Calculated properties

Calculations on monoclinic (P21/c) HfO2 with Ca on 3.12% of the cation sites, compensating vacancies on 1.56% of the O sites and uncompensated vacancies on 1.56% of the O sites (stress-free, one quasi-random Hf31CaO62 cell) with r2SCAN+rVV10 yield an average bond length of O of 2.126 Å.